r²SCAN+U gives CoHf(BO<sub>3</sub>)<sub>2</sub> in R-3 a formation enthalpy of -2.77 eV per atom. r²SCAN+U predicts that NiFe<sub>2</sub>(PO<sub>4</sub>)<sub>2</sub> in P2<sub>1</sub>/c has a formation enthalpy of -2.11 eV per atom. DFT (r2SCAN) gives Cs8Co3FeW3ReN14 in P1 a formation enthalpy of -0.41 eV per atom. r²SCAN+rVV10 predicts that defect chalcopyrite cobalt thiogallate has a formation enthalpy of -0.74 eV per atom. r²SCAN+U predicts that La<sub>10</sub>Zn<sub>6</sub>O<sub>21</sub> in Pm has a formation enthalpy of -3.01 eV per atom. r²SCAN+rVV10 predicts that GaAl<sub>4</sub>Se<sub>4</sub>S<sub>4</sub> in F-43m has a formation enthalpy of -0.94 eV per atom. DFT (r2SCAN) gives TiWMo6Co8Si8 in Pm a formation enthalpy of -0.46 eV per atom. DFT (r2SCAN) predicts that ZnAl<sub>2</sub>ZrN<sub>4</sub> in Pc has a formation enthalpy of -1.32 eV per atom. r²SCAN+rVV10 predicts that K<sub>4</sub>Ti<sub>9</sub>Sb<sub>6</sub>Te<sub>6</sub> in R-3m has a formation enthalpy of -0.76 eV per atom. r²SCAN+D4 predicts that W2O3(BO3)2 in R32 has a formation enthalpy of -2.34 eV per atom. DFT (r2SCAN) predicts that Ac3Ni4Rh2B6C3 in I4/mmm has a formation enthalpy of -0.44 eV per atom. r²SCAN+U gives Sr<sub>3</sub>V<sub>2</sub>Si<sub>3</sub>O<sub>12</sub> in Ia-3d a formation enthalpy of -3.12 eV per atom. DFT (r2SCAN) predicts that ZnF2·H2O in Cmcm has a formation enthalpy of -1.79 eV per atom. hybrid DFT (HSE06) predicts that Ba<sub>3</sub>SnTe<sub>4</sub> in R3m has a formation enthalpy of -1.60 eV per atom. DFT (r2SCAN) gives Ti<sub>8</sub>C<sub>2</sub>N<sub>5</sub> in Immm a formation enthalpy of -1.64 eV per atom. DFT (r2SCAN) predicts that NbMn<sub>2</sub>Co<sub>4</sub>Bi<sub>4</sub> in P4/mmm has a formation enthalpy of 0.13 eV per atom. DFT (r2SCAN) gives Al2AsP in P-4m2 a formation enthalpy of -0.68 eV per atom. r²SCAN+rVV10 gives B3ON2F in P21/c a formation enthalpy of -1.98 eV per atom. hybrid DFT (HSE06) gives AgAlGeS<sub>4</sub> in P1 a formation enthalpy of -0.67 eV per atom. DFT (r2SCAN) gives rock-salt yttrium nitride a formation enthalpy of -1.96 eV per atom. In the lab, YN (Fm-3m) shows a formation enthalpy of -299.2 kJ/mol (cubic, 298 K). r²SCAN+rVV10 predicts that BiSb<sub>3</sub>Te<sub>6</sub> in R3m has a formation enthalpy of -0.17 eV per atom. optB86b-vdW gives Dy<sub>15</sub>Mg<sub>2</sub>I<sub>15</sub>Cl<sub>32</sub> in P1 a formation enthalpy of -2.06 eV per atom. hybrid DFT (HSE06) predicts that Ba<sub>12</sub>Sr<sub>4</sub>Ca<sub>7</sub>GeMo<sub>8</sub>O<sub>48</sub> in Cm has a formation enthalpy of -2.65 eV per atom. DFT (r2SCAN) predicts that KLaBe2Si2 in P-3m1 has a formation enthalpy of -0.21 eV per atom.